Simulation summary

rhombohedral Ga₃Sn₂ [R3̄m, no. 166] was studied in MACE-MPA-0 (machine-learned potential), where its elastic constant C11 equals 54.80 GPa, its elastic constant C12 equals 31.99 GPa, its elastic constant C13 equals 39.93 GPa, its elastic constant C33 equals 45.06 GPa and its elastic constant C44 equals 19.53 GPa.